Calculated properties

hydroxylated (-111) face of monoclinic-phase HfO2 bearing 2.3 terminal and 2.3 bridging OH groups per square nanometer, C atom (bonded to 3 H and B; one of 2 alike) of intact adsorbed BMe3, coverage 0.76 per nm² by HSE06 ΔSCF on r2SCAN+rVV10 geometries (remark: not checked against measurements) => core-level C 1s binding-energy shift (relative to C bonded to 3 H and B in gaseous BMe3) -1.97 eV
AlAs (F-43m) with Ge on 6.25% of the Al sites (1.4×10²¹ cm⁻³), periodic array of neutral dopants, at the undoped r2SCAN lattice, no spin-orbit coupling by TASK on r2SCAN geometries (remark: not checked against measurements; one dopant per cell can't show mixed charge states) => number of free charge carriers in the host bands per impurity atom 0.00
solid CuTi2(OiPr)9Cl, molecular crystal, space group P-1, 2 formula units per primitive cell by PBE0-D4//rev-vdW-DF2 (remark: the same calculation in rev-vdW-DF2 missed its lab check on differences between like compounds) => electronic sublimation energy (no vibrational corrections) 139.8 kJ mol⁻¹, Δ_subH at 298 K (approximated by static Δ_subE − 2RT) 134.9 kJ mol⁻¹, ΔE_disp (D4 part of the static sublimation energy) 160.3 kJ mol⁻¹
zirconium(IV) silicate in I41/amd, tetragonal, N–P defect pair (N_O–P_Si), charge -1, spin 1/2, about C1 symmetry, nucleus: Zr with 8 O at 2.20 to 2.32 Å, with the most spin by PBEsol on HSE06 geometries (remark: not checked against measurements; this charge is never the stable one) => CQ(⁹¹Zr) -36.1 MHz
amorphous SiO2 with 4.1 OH/nm², band of the Hf-N stretch of N bonded to two C and Hf (mixed with the rock of CH3 bonded to N; symmetric N-C stretch of CH3 bonded to N; the higher in wavenumber of 2 such; one mode per cell) at the reacting site before the step O-H* + O-Hf(C5H5)(NMe2)2* → (O)2Hf(C5H5)(NMe2)* + HNMe2 (earlier: HfCp(NMe2)3 binds at O-H and loses NMe2 as HNMe2), 1.5 nm² cell by GGA-PBEsol (remark: one small patch, and a learned potential made the glass) => mean bond distance of the stretching bonds 1.999 Å
intermediate in the aqueous cleavage of the Si-O bond of Si(OH)3-OC(O)CH3 (a cluster model of deposited SiO2) by HF2⁻, 3 further explicit waters, etchant at 1 mol/L, associative path; at this point: adduct by ωB97M-V/SMD//B3LYP-D4 => Si–O(leaving group) Wiberg bond index 0.42, IAO partial charge of the central Si 1.91 e, q_IAO(leaving O) -0.66 e, Wiberg bond index of the newly formed Si–F bond 0.50
amorphous 4:1:1 indium-gallium-zinc oxide, O atom (neighbours In at 2.05 Å (which has 5 O), In at 2.10 Å (6 O), In at 2.11 Å (5 O); 2.69 Å from the defect) at interstitial H (charge -1; as H on metal; nearest metals In at 1.8 Å, In at 2.1 Å, Zn at 3.0 Å, In at 3.1 Å and In at 3.4 Å) by HSE06 ΔSCF on r2SCAN geometries (remark: not checked against measurements; a learned potential made the glass; usually not the lowest form at this charge; without the cell's charged background, about 0.2 eV higher per unit of positive charge) => O 1s BE shift vs. mean O BE of the defect-free film -0.26 eV
Si2N2O in Cmc21, Al on Si's site next to P on Si's site, in its lowest form at each charge by HSE (remark: not checked against measurements) => minimum principal component of the elastic dipole tensor for q = 0 (positive = expansive) 0.4 eV, intermediate eigenvalue of the elastic dipole tensor in charge state 0 (positive for lattice expansion) 1.2 eV, largest principal value of the elastic dipole tensor in charge state 0 (positive for lattice expansion) 3.1 eV
aluminium nitride in P63mc, hexagonal, P substituting for N at a mixed (a+c) threading dislocation, Burgers vector 1/3⟨11-23⟩, line along [0001], glide plane (1-100), lowest core structure found, one defect per 10.0 Å of line by HSE06 on r2SCAN geometries (remark: the same calculation in r2SCAN missed its lab check in Si; may not be converged with the cell's size) => segregation energy to the dislocation for charge state 0, sign chosen so that positive means attraction 2.79 eV
ordered In0.25Al0.75As in P-43m, cubic, Si substituting for As (Si_As), an ordered alloy by HSE (remark: not converged with the cell's size; not checked against measurements) => emission linewidth at 300 K for electron capture by the 0 charge state 0.31 eV
hydroxylated anatase TiO2(001) at a terminal OH coverage of 4.7 nm⁻², Mo atom (in ClMoO2; bonded to 2 O and Cl, and to 2 O of the surface) of the adsorbed product of the step O-H* + MoO2Cl2 → O-MoO2Cl* + HCl, coverage 0.78 per nm² by HSE06 ΔSCF on r2SCAN+rVV10 geometries (remark: not checked against measurements; the real surface's full reconstruction is left out; the product may have lower forms; less sure, as electrons probably drifted into a level that the hole pulls down; less sure for a transition metal in a compound) => EB(Mo 3d5/2) − EB(Mo 3d5/2, Mo bonded to 2 O and 2 Cl in MoO2Cl2 gas) -1.12 eV
the transition state of the gas-phase protolysis Si(CH3)4 + HBr → SiBr(CH3)3 + CH4, singlet path by ωB97X-D3(BJ) => incipient H–C bond distance 1.20 Å, forming-bond H-C Mayer BO 0.59
*Al(CH3)F2 → *Al(CH3)F + *F over Pt(111) by rev-vdW-DF2 => dTS(Al-F), breaking bond 3.00 Å, abs(ν_imag) at the TS, rigid slab 37 cm^-1, net charge on the adsorbate at the saddle point (Bader partitioning) 0.73 e, ΔE_ZPE‡ for the forward reaction -0.02 eV
HfZrO4 in Pc, Y on Zr's site next to interstitial H, polar orthorhombic phase, Hf and Zr in alternate (001) planes, charge -1, spin 1/2, about C1 symmetry, nucleus: H with 1 O at 1.01 Å, 2 Hf at 2.40 to 2.41 Å, 1 Zr at 2.50 Å and 1 Y at 2.69 Å, part of the defect, 2.5 Å from the atom with the most spin by DD-PBE0 on HSE06 geometries (remark: this charge is never the stable one) => ¹H Fermi contact coupling 17.9 MHz, electron–nuclear dipolar coupling A_dip of ¹H (A∥ = A_iso + 2A_dip) 18.9 MHz, Voronoi spin population of the atom 0.207 electrons
beta-trisilicon tetranitride, vacancy–H defect pair (Vac_N–H_i), on the N site with 3 Si neighbours at a mean 1.74 Å, net spin 0 μB at charge 0 and 1 μB at charge -1, in a metastable form at charge 0 by DD-r2SCAN (remark: one charge is never the lowest (negative U); one vibration describes it poorly; such barriers missed their lab check, and real ones can be far lower) => nonradiative electron capture barrier in the Marcus approximation, charge state 0 before capture 0.16 eV, hole capture barrier from Marcus theory (initial charge state -1) 1.46 eV
β-ZrF4(100) + 1 ZrF4 unit, reaction Zr* + 4 F* + CF3COOH(g) → ZrF3(CF3COO)(g) + HF(g) at the added Zr atom (originally bonded to 6 F), 1.54 nm² cell by rev-vdW-DF2//r2SCAN+rVV10 (remark: r2SCAN+rVV10 missed its lab check on which materials etch) => ΔE_overall per atom removed 1.66 eV
SiH2CH3 adsorbed on Co/Si-terminated CoSi(100) precovered with 1.9 (EtCp) per nm², 1.56 nm² cell by r2SCAN+rVV10//rev-vdW-DF2 (remark: the same calculation in rev-vdW-DF2 missed its lab check on clean surfaces; the slab's lower magnetic state isn't used; the clean surface's cell may differ in width) => adsorption energy penalty vs. the clean surface (positive = weaker binding) 0.10 eV
clean Rh(111) single-crystal surface, ordered monolayer of the thiol C11H24OS (R-SH → RS* + ½ H2, R = 11-hydroxyundecyl) by rev-vdW-DF2 (remark: this kind of calculation missed its lab check) => molecular areal density of lowest energy per molecule (candidates 4.02, 4.6 and 5.36) 4.02 molecules/nm²
gaseous Ni(SiCl3)(tmeda)Cl, tmeda: tetramethylethylenediamine by r2SCAN-D4//ωB97X-D3(BJ) (remark: a ground state's spin is unsure) => ΔEST (singlet minus triplet) -3.6 kJ mol⁻¹
dissociation of adsorbed SiHI3 into adsorbed SiHI2 and adsorbed I on Ni-terminated δ-Ni2Si(100), axes ordered b < a < c, at a PF3 precoverage of 2.9 nm⁻², 1.05 nm² cell by r2SCAN+rVV10//rev-vdW-DF2 (remark: not checked against measurements; the layer rearranges into a higher form than its reference, and a lower one may exist; an adsorbate has partly split; an adsorbed state may be short-lived) => surface reaction energy ΔE, each adsorbate in its own cell -1.00 eV
the first transition state in the aqueous cleavage of the Hf-O bond of Hf(OH)3-OHf(OH)3 (a cluster model of HfO2) by HF, 1 further explicit water, etchant at 1 mol/L, a path on which the metal first binds the new group; at this point: Hf-F forms and H transfer by ωB97M-V/SMD//B3LYP-D4 => Hf–O(leaving group) Wiberg bond index 0.91, IAO partial charge of the central Hf 1.85 e, q_IAO(leaving O) -0.86 e, WBI of the forming Hf–F bond 0.06
amorphous 10:1:1 indium-gallium-zinc oxide, In atom (bonded to 4 O and 1 H; to 4 O without the defect; 2.24 Å from the defect) at an O vacancy holding one H (charge -1; as H on metal; the missing O was bonded to 3 In; nearest metals In at 1.8 Å, In at 2.2 Å, In at 2.2 Å, In at 2.9 Å and In at 3.6 Å) by r²SCAN (remark: such values missed their lab check, which had only other elements; a learned potential made the glass; it may ionize in a larger cell; metals trap two of the electrons, and in HSE06 such forms are almost never as stable as charge +1) => QCC C_Q for In-115 229 MHz, EFG asymmetry parameter η 0.38
rhodium monosilicide in Pnma, orthorhombic, Zr substituting for Rh (Zr_Rh) by PBEsol on r2SCAN geometries (remark: not checked against measurements; may not be converged with the cell's size) => defect formation energy of dissolved Zr, chemical potentials fixed by bulk Zr and bulk Rh 1.73 eV
hydroxylated α-Al2O3(0001) with 15.3 bridging OH per nm², reaction O-H* + Pt(MeCp)Me3 → O-Pt(MeCp)Me2* + CH4 (first ligand exchange), 1.37 nm² cell by HSE06-D3(BJ)//r2SCAN+rVV10 (remark: r2SCAN+rVV10 missed its lab check on barriers) => activation energy Ea measured from the adsorbed state 2.27 eV, ΔE‡ relative to separated reactants 1.37 eV, E(TS) − E(adsorbed products) 2.03 eV, overall kinetic barrier (largest E_later − E_earlier over all pairs of states, counting desorption) 2.27 eV
HN(CH3)2* → N(CH3)2* + H* on Si/Ti-terminated Ti5Si3(0001) by r2SCAN+rVV10//rev-vdW-DF2 (remark: not checked against measurements; run without spin, with rev-vdW-DF2's change with spin added; the program warned about an electronic state) => surface reaction energy ΔE, each adsorbate in its own cell -1.74 eV
product complex of the gas-phase reaction CoCp2 + SiF(OSiH3)3 → CoCpF + Si(OSiH3)3(cyclo[CHCHCHCHCH]), doublet; second reactant: a molecular model of a fluoride; surface modeled: silica by ωB97X-D3(BJ) => Co–C distance (bond broken in the reaction) 2.13 Å, Mayer bond order for the cobalt–carbon bond that undergoes cleavage in the reaction 1.00, Si–F distance (bond broken in the reaction) 2.61 Å, Mayer bond order for the silicon–fluorine bond that undergoes cleavage in the reaction 0.07, d(Co–F) for the bond formed by the reaction 1.82 Å, Mayer bond order (MBO) of the Co–F bond created during the reaction 0.57
amorphous 1:3:6 indium-gallium-zinc oxide, O atom (bonded to 2 Ga and 2 Zn; 3.11 Å from the defect) at an O vacancy (charge 0; the missing O was bonded to 4 Zn; nearest metals Zn at 1.6 Å, Zn at 1.8 Å, Zn at 1.9 Å, Zn at 2.6 Å and Ga at 3.5 Å) by r²SCAN (remark: such values missed their lab check; a learned potential made the glass) => ¹⁷O quadrupolar coupling constant C_Q 3.58 MHz, EFG asymmetry parameter η 0.83
LaCu2Si2 in I4/mmm, averaged over orientations, single crystal with fully diffuse surfaces by r2SCAN + SOC + a Boltzmann size-effect model (remark: not checked against measurements; its bulk resistivity comes from a calculation that missed its lab check) => resistivity at 295 K for a film thickness of 5 nm 27.1 μΩ-cm, resistivity at 295 K for a film thickness of 10 nm 20.2 μΩ-cm, resistivity at 295 K for a film thickness of 20 nm 16.5 μΩ-cm, resistivity at 295 K for a film thickness of 50 nm 14.2 μΩ-cm
interstitial H at the Σ5 (210)[001] symmetric tilt grain boundary in diamond-cubic Si, charge 0, one solute atom per 0.99 nm² by r²SCAN (remark: not checked against measurements) => min E_seg vs. interstitial solute in bulk Si (E_seg < 0: segregation favored) -0.41 eV
amorphous SiO2 on amorphous InGaZnO4 (model 2), In atom (bonded to 5 O at 2.06 to 2.27 Å and 1 F at 2.37 Å; bonded to the added F; 2.6 Å into the amorphous InGaZnO4 from the interface) at an O vacancy with added F (charge +1; 1.9 Å into the amorphous InGaZnO4 from the interface) in a stack by HSE (remark: one small model of the interface) => q_IAO(In) in the ground state 1.25 e
gallium mononitride, B–Cd defect pair (B_Ga–Cd_Ga), charge 0, spin 1/2, about C1 symmetry, nucleus: N with 1 B at 1.61 Å, 2 Ga at 2.03 to 2.04 Å and 1 Cd at 2.35 Å, with the most spin by DD-PBE0 on HSE06 geometries => ¹⁴N isotropic hyperfine coupling constant 23.7 MHz, dipolar hyperfine coupling T of ¹⁴N (A∥ = A_iso + 2T) 29.4 MHz, ¹⁴N quadrupole coupling constant e²qQ/h 3.59 MHz, Voronoi spin population of the atom 0.609 electrons
gas-phase reaction Hf(N(CH3)2)3Cp + cyclo[CH2SiH2CH2SiH2] → Hf(CH2SiH2CH2SiH2(cyclo[CHCHCHCHCH]))(N(CH3)2)3, second reactant: a molecular model of a carbosilane ring of two Si; surface modeled: a low-k organosilicate by transition-state theory with Eckart tunneling on PW6B95-D3(BJ)//ωB97X-D3(BJ) (remark: not checked against measurements; another of the model's groups binds in the highest saddle, which may lie too low) => log₁₀[k∞(100 °C)/(cm³ molec⁻¹ s⁻¹)] -41.6, log₁₀[k∞(200 °C)/(cm³ molec⁻¹ s⁻¹)] -36.1, log₁₀[k∞(300 °C)/(cm³ molec⁻¹ s⁻¹)] -32.6, log₁₀[k∞(400 °C)/(cm³ molec⁻¹ s⁻¹)] -30.0